Calculated properties

Al(CH3CH(CH2)CH3)2(iPr-amd) adsorbed on Al/Ni-terminated NiAl(110), iPr-amd: N,N'-diisopropylacetamidinate; detailed balance with unit sticking on optB88-vdW//rev-vdW-DF2 (remark: the same calculation in rev-vdW-DF2 missed its lab check on binding energies); log10 of the rate constant for desorption in s⁻¹ at 200 °C: 5.2; log10 of the rate constant for desorption in s⁻¹ at 300 °C: 7.6; log10 of the rate constant for desorption in s⁻¹ at 400 °C: 9.2